Calculated properties

Task: estimate the optPBE-vdW result for tetradymite-type Sb2SeTe2 (sheared by +2.25% between the [1-100] and [0001] axes).
Answer: energy relative to the unstrained structure 0.657 meV/atom and σ_shear 0.269 GPa

Q: What does r²SCAN give for tetragonal Ni2AgMo in I-4m2?
A: The volume is 13.2 A^3/atom.

Task: estimate the GGA-PBEsol result for rhombohedral TaLaMg2Se6 in R-3 (remark: doubtful).
Answer: effective mass of electrons 0.41 m0

Q: What does GGA-PBEsol give for tetragonal ZnCaAsN in P4/nmm?
A: The ΔEf is -0.40 eV per atom.